{"formula": "C2Si3", "sg": "Imma, #74", "xc": "DFT (r2SCAN)", "density [g/cm³]": 2.929, "mean distance to the nearest neighbour [Å]": 1.891, "lattice constant a [Å]": 3.169, "lattice constant b [Å]": 3.216, "lattice constant c [Å]": 24.10, "mean distance from the C site to its 4 nearest neighbours [Å]": 1.888}
{"formula": "Fe4TiSi3", "sg": "P4/mmm, #123", "xc": "MACE-MPA-0 (machine-learned potential)", "elastic constant C44 [GPa]": 137.5, "Poisson's ratio (Hill average)": 0.288, "longitudinal speed of sound in a polycrystal [km/s]": 8.150, "transverse speed of sound in a polycrystal [km/s]": 4.448, "elastic Debye temperature [K]": 667.6}
{"formula": "Eu2Co3RuSi4", "sg": "C222, #21", "case": "+1% uniaxial strain parallel to [010]", "xc": "DFT-PBEsol", "volume [Å³ per atom]": 15}
{"formula": "NiAlPb", "sg": "F-43m, #216", "xc": "DFT (LDA)", "calculated band gap [eV]": 0.0}
{"formula": "LiZn2ScO4", "sg": "I-42m", "case": "on the lattice of LiZn2GaO4", "xc": "MACE-MPA-0 (machine-learned potential)", "shear modulus (Hill average) [GPa]": 36.57, "Young's modulus (Hill average) [GPa]": 100.2, "elastic constant C11 [GPa]": 158.2, "elastic constant C12 [GPa]": 116.0, "elastic constant C13 [GPa]": 117.6, "elastic constant C33 [GPa]": 141.7}
{"formula": "moganite (SiO2)", "sg": "C2/c", "case": "+3% uniaxial strain along [100], other dimensions held", "xc": "DFT (r2SCAN)", "remark": "doubtful", "hole mass (harmonic mean over directions) [m_e]": 3.550}
{"formula": "Na3SbF6", "sg": "R3, #146", "xc": "HSE06+BSE", "binding energy of the lowest direct exciton [eV]": 1.801, "energy of the lowest bright exciton [eV]": 3.792, "refractive index at 589 nm with excitons": 1.698}
{"formula": "GeBr2", "sg": "P-3m1", "xc": "rev-vdW-DF2", "lattice constant a [Å]": 4.013, "lattice constant c [Å]": 6.313, "density [g/cm³]": 4.383, "mean distance to the nearest neighbour [Å]": 2.832}
{"formula": "Rh3Pt2Ni", "sg": "C2/m, #12", "xc": "DFT (r2SCAN)", "density of states within about 0.2 eV of the Fermi level [states/eV per atom]": 1.168, "spin polarisation near the Fermi level [%]": -2.78, "shear modulus (Hill average) [GPa]": 119.2, "Young's modulus (Hill average) [GPa]": 308.1, "largest spin moment on one atom [μB]": 1.081, "Poisson's ratio (Hill average)": 0.293}
{"formula": "In5N3PAs", "sg": "R3m, #160", "xc": "DFT-PBEsol", "remark": "doubtful", "density of states within about 0.2 eV of the Fermi level [states/eV per atom]": 0.108}
{"formula": "UAsSe", "sg": "P4/nmm, #129", "lab value": "ordered moment = 1.36 μB (for U, neutron diffraction)", "xc": "hybrid DFT (HSE06)", "density of states within about 0.2 eV of the Fermi level [states/eV per atom]": 0.356, "spin polarisation near the Fermi level [%]": 62.36, "largest spin moment on one atom [μB]": 2.501}
{"formula": "Ba2GeF8", "sg": "C2/m", "xc": "DFT-PBEsol", "electron effective mass [electron masses]": 0.70}